DFT results

Within r2SCAN+rVV10, the reaction [C6H4N3]* + Ru(tmm)(CO)3 → [C6H4N3]Ru(tmm)(CO)2* + CO (Ru(tmm)(CO)3 = tricarbonyl(trimethylenemethane)ruthenium) at a full inhibitor layer of benzotriazole (bound by benzotriazole + OH* → C6H4N3* + H2O; 2.1 per nm²), less one molecule per cell, on amorphous SiO2 with 4.1 OH per nm² (1.45 nm² cell) (remark: not checked against measurements; a lower path may exist; an unconfirmed saddle; one patch of a glass that a learned potential made; the reference layer relaxed to a lower form; the slab has a lower form) is found to have a ΔE_TS (vs. separated reactants) of 1.41 eV and a transition-state energy relative to the adsorbed state of 2.15 eV.